Calculated properties

compound; system; method; remark; internuclear separation at closest approach for E = 1000 eV [Å]; internuclear separation at closest approach for E = 3000 eV [Å]
isolated Be⁰–Rb⁰ atom pair; lowest-lying state found, central collision (b = 0), energy in the centre-of-mass frame; scalar-relativistic Hartree-Fock; not checked against measurements; 0.3404; 0.1984
isolated Zr⁰–Bi⁰ atom pair; lowest-lying state found, central collision (b = 0), energy in the centre-of-mass frame; scalar-relativistic Hartree-Fock; not checked against measurements; 0.746; 0.541